Calculated properties

Within scalar-relativistic MP2, an isolated pair of neutral Ag and Pt atoms (lowest electronic state found, spin-unrestricted) (remark: unlike r2SCAN's) is found to have a number of spin-up minus spin-down electrons with the atoms 1.2 Å apart of 5.
Within DLPNO-CCSD(T)/CBS//B3LYP-D4 plus ωB97M-V/SMD solvation, the aqueous reaction HOOCCOOH + Sn(OH)3(OSn(OH)3) → Sn(OH)3(OC(O)(C(O)(OH))) + Sn(OH)4 (undissociated solutes at 1 mol L⁻¹ in pure water, no explicit solvent molecules) (remark: checked against only a few measurements) is found to have a ΔG of reaction (25 °C) of -9.0 kJ mol⁻¹.
Within rev-vdW-DF2 on r2SCAN+rVV10 geometries, the reaction Si-O + H2O → Si-OH + H-O of one molecule with one Si-O bond in amorphous phase of Zn2SiO4 (at one 1.59 Å bond selected for low product energy, attacked Si coordinated by 4 O, leaving O by 1 Si and 1 Zn, Si–O–Zn angle 145°) (remark: the same calculation in r2SCAN+rVV10 missed its lab check on reaction energies; a learned potential made the glass; other bonds change too; the search is unsure in glasses with a metal; the molecule splits at another bond first) is found to have a reaction energy ΔE referenced to the isolated molecule and the bare glass, negative if favorable of -1.80 eV.
Within B2GP-PLYP-D3(BJ)//ωB97X-D3(BJ), the gas-phase dissociative electron attachment e⁻ + AuMe(NH3) → Au(NH3)⁻ (as loosely held pieces) + CH3 (remark: not checked against measurements) is found to have a thermochemical threshold Eth(0 K) of 1.43 eV.
A substitutional Er impurity at the Mg site in rock-salt magnesium oxide (using elemental reference phases for the atomic chemical potentials) was studied in r2SCAN with HSE06 band edges (remark: the guest's 4f shell is frozen; not checked against measurements), where its formation energy with the Fermi level at midgap equals -0.44 eV and its lowest-formation-energy charge state at midgap equals 1 e.
Within transition-state theory on optB88-vdW//r2SCAN+rVV10, the reaction [C3H7O]* + HfCl4 → Cl* + [C3H7O]HfCl3 at a full inhibitor layer of isopropanol (bound by iPrOH → C3H7O* + ½ H2; 4.0 per nm²) on bare W(110) (1.48 nm² cell, gas at 10 Pa) (remark: not checked against measurements; a higher saddle may lie on the way; an unconfirmed saddle; the separated products may be too high; with estimated vibrations) is found to have a log10 of the site-normalised net rate (s⁻¹) at 150 °C, parallel reactions not considered of -11.1, a log10 of the site-normalised net rate (s⁻¹) at 250 °C, parallel reactions not considered of -9.2 and a log10 of the site-normalised net rate (s⁻¹) at 350 °C, parallel reactions not considered of -7.8.
Within LAK ΔSCF on r2SCAN geometries, an O atom (neighbours In at 2.11 Å (which has 5 O), In at 2.23 Å (6 O), In at 2.25 Å (5 O), In at 2.42 Å (5 O); 2.62 Å from the defect) at an O vacancy (charge 0; the missing O was bonded to 3 In; nearest metals In at 1.8 Å, In at 1.8 Å, In at 3.0 Å, In at 3.2 Å and In at 3.5 Å) in amorphous In-Ga-Zn oxide (In:Ga:Zn = 10:1:1) (remark: not checked against measurements; a learned potential made the glass) is found to have a ΔBE(O 1s) relative to the O mean in the defect-free film of -0.20 eV.
Within ωB97M-V/C-PCM//B3LYP-D4, the Ge–H bond-breaking reaction of GeH(SiH3)F–H, a cluster model for SiGe, with OH⁻(aq) (3 added explicit waters, c(etchant) = 1 mol/L, along the associative path) (remark: this method missed its lab check) is found to have a relative Gibbs energy of the pre-reactive complex (25 °C, separated reactants as zero) of 39.9 kJ mol⁻¹, a free energy of intermediate 1 (adduct) at 25 °C with respect to the separated reactants of -16.4 kJ mol⁻¹, a relative Gibbs energy ΔG of INT2 (bond cleaved, incoming group bound to the central atom, 25 °C, separated reactants as zero) of 87.8 kJ mol⁻¹ and a Gibbs free energy of the product complex relative to the separated reactants at 25 °C of -36.2 kJ mol⁻¹.
Within transition-state theory on r2SCAN+rVV10, one Kr atom in OSG network (SiCOH) of composition Si32C16O48H32 whose bridging units are 25% CH2 (at the bottleneck in one glass model, encircled by 8 Si, 2 C and 6 O atoms, centred 1.7 Å from the closest atom of the undistorted host, tightest contact 2.77 Å from guest Kr to host H) (remark: not checked against measurements; the glass is a bond-switching model; may hold only below about 10^5 Pa; uncertain by an order of magnitude or more; a real film may be far more permeable) is found to have a cell-specific log10 permeability (mol/(m s Pa), dilute gas, T = 25 °C) of -29.3.
β-Ga2O3 (space group C2/m) doped with 3.2×10²¹ cm⁻³ Cl (5.56% substitution on the O sublattice) (periodic array of neutral dopants, site beside 3 Ga (1 of them tetrahedral), at the undoped r2SCAN lattice, no spin-orbit coupling) was studied in HSE06 on r2SCAN geometries (remark: not checked against measurements), where its number of conduction-band electrons per donor equals 1 and its computed undoped host band gap equals 4.151 eV.
Within r2SCAN, a gallium dangling bond back-bonded to three nitrogen atoms near the interface of Si3N4 on polar GaN faces (0.6 Å into the GaN from interface 1, the Ga face, (0001), of GaN against Si3N4, total charge 0, reaction: Ga-H + H′2 → Ga-H′ + HH′) (remark: one path at one site in one model; not checked against measurements) is found to have a reactant-state energy measured from the neutral passivated site and a gas-phase H2 molecule at infinite separation of 0.82 eV, an ETS − [E(neutral passivated site) + E(H2, gas)] of 1.99 eV and a final-state energy relative to the isolated neutral passivated site and gas-phase H2 of 0.82 eV.
a Pca2_1 Hf0.5Zr0.5O2 (111) slab in vacuum (5 cation layers) (polar axis c, Hf and Zr in alternate planes, at -3% biaxial strain, with 1 × (OH⁻ added on the positive face and H⁺ added on the negative face) per 43 Å² cell) was studied in r2SCAN on r2SCAN+rVV10 geometries (remark: not checked against measurements; rough, as the bare film leaves this phase), where its H2O adsorption energy per pair of charges placed on the faces, relative to the clean slab (negative if exothermic) equals -1.514 eV.
Substitutional Zn (Ir site) at the 1/2⟨110⟩ dislocation of edge character in iridium (Ir) [Fm-3m, #225] (dislocation with b = 1/2⟨110⟩ lying along ⟨112⟩ in the (111) slip plane, defect–image distance 9.4 Å along the line) was studied in PBEsol, where its shortest interatomic distance to Zn in the bulk crystal equals 2.71 Å and its Löwdin charge of Zn in the bulk equals 1.04 e.
Within PBEsol + Boltzmann transport, face-centered cubic Ir(100) coated with a thin melt-quenched Al2O3 film (surface cell of 118 Å², layer of 51 atoms/nm², ensemble average over 2 samples) (remark: the same calculation in r2SCAN missed its lab check; a learned potential made the layer) is found to have a complement of the specularity parameter, 1 - p (0 for specular scattering) of 0.659 and a surface-scattering contribution to the resistivity–thickness product per surface, thick-film limit of 4.84 μΩ cm nm.
the gas-phase reaction [YF3]2 → 2 YF3 was studied in ωB97M-V//PBE0-D3(BJ) (remark: not checked against measurements), where its Δ_dissH(298 K) equals 252.9 kJ mol⁻¹, its reaction Gibbs energy, ΔrG, at T = 298 K and p = 1 bar equals 202 kJ mol⁻¹, its reaction Gibbs energy, ΔrG, at T = 500 K and p = 1 bar equals 166 kJ mol⁻¹ and its reaction Gibbs energy, ΔrG, at T = 700 K and p = 1 bar equals 131 kJ mol⁻¹.
Within r2SCAN-D4//ωB97X-D3(BJ), the gas-phase ligand exchange CoCp(CO)2 + AlH3 → CoH(CO)2 + AlH2Cp (remark: not checked against measurements) is found to have a reaction enthalpy ΔHr (298 K) of 165.2 kJ mol⁻¹.